Calculated properties

formula	functional	remark	distance to the closest Al atom at the transition state for the easiest surface hop [Å]	height above the topmost atom of the clean surface at the saddle point of the lowest-barrier hop [Å]	adatom local spin magnetic moment, magnitude, by Hirshfeld analysis at the saddle of the minimum-barrier hop [μB]
single copper adatom on Al(111) whose surface layer is a quarter Ru	r²SCAN+rVV10	the added element's arrangement is assumed	2.32	1.56	0.00